Calculated properties

SG4 gives SrAg2Al3 intermetallic (space group P6/mmm, No. 191) (remark: without LO-TO splitting) a highest optical phonon frequency at Γ of 355 1/cm.

HSE predicts that CoPtCu (space group P4/nmm) has a magnetization M of 0.76 Bohr magnetons per atom.

SCAN+rVV10 gives the lanthanum silver cadmium antimonide LaAgCdSb2 (space group P3m1, No. 156) an enthalpy of formation of -0.61 eV/atom.

PET-MAD-S 1.6+D3(BJ) (machine-learned potential) gives NOCl (space group P21/c) (at 6 GPa) (remark: without LO-TO splitting) a highest optical phonon frequency at Γ of 2041 1/cm.

HSE gives FeRh2In intermetallic (space group R-3m, No. 166) (biaxial ε_∥ = +2%, (0001) plane) (remark: not the ground state) a magnetization M of 0.00 Bohr magnetons per atom.

r²SCAN gives Fr5CuO2Po (space group P4/mmm, No. 123) (uniaxial strain ∥ [110]: +1.5%) a mean atomic volume of 41.1 Å³ per atom.

DFT-LDA gives the barium yttrium fluoride BaYF5 (space group P4/mmm, No. 123) (remark: doubtful: it includes the strain energy of another functional's geometry) an enthalpy of formation of -4.32 eV/atom.

r²SCAN+SOC predicts that YLuRu4Ge2Si2 (space group Amm2, No. 38) has an average DOS within approximately ±0.4 eV of the Fermi level of 0.458 states/eV per atom and a mixing enthalpy with respect to I4mm YRu2GeSi and I4mm LuRu2GeSi of 1.065 meV/atom.

DFT-LDA predicts that KYSeTe (space group R3m, No. 160) has a mean atomic volume of 29.9 Å³ per atom.

r²SCAN gives GaAl3P3As (space group Pm, No. 6) (remark: without LO-TO splitting) a highest optical phonon frequency at Γ of 436 1/cm.

r²SCAN gives Cu2HgSiSSe3 (space group Cm, No. 8) an avg. NN distance at the Cu site (2 neighbors) of 2.347 Å.

GGA-PBEsol predicts that CoNiAl2 (space group P4/mmm) (remark: without LO-TO splitting) has a highest optical phonon frequency at Γ of 375 1/cm.

GFN1-xTB (tight binding) predicts that ordered Zr0.2Ti0.8C (space group I4/m, No. 87) has a mean atomic volume of 10.2 Å³ per atom.

DFT-LDA predicts that rubidium pentafluoroantimonate (space group Cmcm, No. 63) has a calculated band gap of 4.63 eV.

PET-OMat-S (machine-learned potential) gives CoIr5Ni3 (space group P31m) a mean atomic volume of 13.1 Å³ per atom.

DFT-LDA predicts that Cs6Au4BrCl (space group I4/mmm, No. 139) (remark: doubtful: it includes the strain energy of another functional's geometry) has a mixing enthalpy with respect to P4/mmm Cs3Au2Br and P4/mmm Cs3Au2Cl of 2.437 meV/atom.

HSE gives the manganese aluminum gallium nitride Mn6AlGaN2 (space group Fm-3m, No. 225) (remark: doubtful) a polycrystalline longitudinal elastic wave velocity v_l of 4.229 km s⁻¹, a speed of sound (shear waves, polycrystal) of 3.406 km s⁻¹ and a θ_D from the mean sound velocity of 444.9 K.

GGA-PBEsol predicts that CaScLi2Ga2 (space group P-3m1) (+1.5% biaxial strain in the (0001) plane) has a calculated band gap of 0.00 eV.

GGA-PBEsol predicts that K3SbTe4 (space group I-43m, No. 217) has a Poisson's ratio ν_H in the Hill approximation of 0.362, a polycrystalline longitudinal elastic wave velocity v_l of 2.092 km s⁻¹, a speed of sound (shear waves, polycrystal) of 0.972 km s⁻¹ and a θ_D from the mean sound velocity of 97.71 K.

r²SCAN gives the francium bismuth nitride FrBiN2 (space group Fd-3m, No. 227) (at the lattice parameters of FrNbN2) (remark: without LO-TO splitting) a highest optical phonon frequency at Γ of 1138 1/cm.

GGA-PBEsol gives the calcium palladium telluride CaPdTe (space group P-6m2, No. 187) (at the lattice parameters of SrPdTe) a resistivity ρ at 300 K of 107.3 μΩ cm.

r²SCAN gives In3AlSbP3 (space group Pm, No. 6) an orientationally averaged effective hole mass (harmonic average) of 0.185 m₀ and a highest zone-center phonon frequency of the computed cell of 388.7 1/cm.

SevenNet-0 (machine-learned potential) predicts that ordered InAs0.25Sb0.75 (space group P3m1, No. 156) has an enthalpy of formation of -0.13 eV/atom.

r²SCAN+D3(BJ) gives Sn3S2Se4 (space group P3m1, No. 156) an enthalpy of formation of -0.48 eV/atom.